First-principles data

HSE gives Ge2AlTaO6 [Pmm2] a calculated Eg^dir of 3.438 eV.
GLLB-SC gives InGa2N3 [I-4m2] (-1.5% uniaxial strain along [001]) a calculated Eg^dir of 1.589 eV.
PET-MAD-S 1.6 (machine-learned potential) gives ThCs2Br2I4 [No. 12] an average volume per atom of 46 Å³ per atom.
r²SCAN gives Hf2TiTaN [P4/mmm] a C33 of 268.7 GPa, a C44 of 121.1 GPa, an intraband plasma frequency ωp (isotropic average) of 4.384 eV, an in-plane Drude plasma frequency of 4.426 eV, a c-axis Drude plasma frequency of 4.300 eV and a (ρλ)_avg over directions of 12.25 10⁻¹⁶ Ω m².
rSCAN predicts that AlGa2NP2 [No. 119] has an average volume per atom of 17 Å³ per atom.
r2SCAN-L predicts that CsCl-type AlIr has an average volume per atom of 14 Å³ per atom.
MACE-MPA-0 (machine-learned potential) predicts that Bi4MgO8 [No. 2] has a VRH shear modulus G of 34.82 GPa, a Hill Young's modulus EH of 90.81 GPa, a Poisson's ratio (Voigt–Reuss–Hill average) of 0.304, a longitudinal wave speed cL in a polycrystal of 3.943 km/s, a vt (polycrystal) of 2.092 km/s and a Debye temperature (elastic) of 277.0 K.
r2SCAN+D3(BJ) predicts that TiLi2RbCsSe4 [No. 3] has a formation energy from the elements of -1.5 eV/atom.